Computed values

orthorhombic Ta<sub>3</sub>Nb<sub>3</sub>In<sub>2</sub> (No. 25)
functional: GGA-PBEsol
heat of formation: 0.05 eV/atom

rhombohedral MgSnN<sub>2</sub> (No. 166)
functional: GGA-PBE
heat of formation: 0.43 eV/atom

tetragonal KAgO (No. 139)
functional: PBE+D3(BJ)
m<sub>e</sub>*: 0.59 m_e

monoclinic Fe<sub>3</sub>Ni<sub>3</sub>AsP<sub>2</sub> (No. 6)
functional: GGA-PBE
heat of formation: -0.39 eV/atom

rhombohedral ZrSn<sub>3</sub>Se<sub>8</sub> (No. 166), at the lattice parameters of ZrSn<sub>3</sub>S<sub>8</sub>
functional: HSE
calculated energy band gap: 0.00 eV

Zr3S2Se4 (C2/m)
functional: PBE+D3(BJ)
remark: without LO-TO splitting
highest optical phonon frequency at Γ: 302 cm⁻¹

trigonal Mg<sub>2</sub>Zn<sub>2</sub>S<sub>3</sub>Se (No. 156)
functional: r²SCAN
B<sub>0</sub>: 65 GPa

WMo3S6Se2 (Pm), +1% uniaxial strain along [010]
functional: PBE+D3(BJ)
cell volume per atom: 18.0 Å3/atom

tetragonal AgInV<sub>2</sub>O<sub>6</sub> (No. 123), under 16 GPa pressure
functional: GGA-PBEsol
cell volume per atom: 10.0 Å3/atom

GaAl2N3 (P3m1), P3m1 order with 33% unlike pairs
functional: PW91
cell volume per atom: 11.1 Å3/atom

In3PAs2 (P3m1), P3m1 order with 33% unlike pairs
functional: GGA-PBEsol
density: 5.338 g/cm3
average distance from each atom to its closest neighbor: 2.590 Å
lattice parameter a: 4.244 Å
lattice parameter c: 20.95 Å

ScAl3O6 (Cm), +1.2% biaxial strain in the (100) plane
functional: r²SCAN
maximum first-shell Al–neighbour separation r<sub>max</sub>: 2.071 Å
relative change in the (100) interplanar spacing: -1.234 %